Calculated properties

Crystal & Case & Theory & Remark & Transition-state energy relative to the isolated neutral passivated site and gas-phase H$_{2}$ [eV] & Final-state energy minus the summed energies of the separate neutral passivated site and gas-phase H$_{2}$ molecule [eV] \\
\hline
an O dangling bond (backed by two Al) near the interface of amorphous Al2O3 on monolayer MoS2 & 1.6 Å into the amorphous Al2O3 from interface 1, total charge 0, reaction: O-H + H′2 → O-H′ + HH′ & HSE06+D3(BJ) & one path at one site in one model; an end point may not be fully relaxed; not checked against measurements & 1.41 & -0.15 \\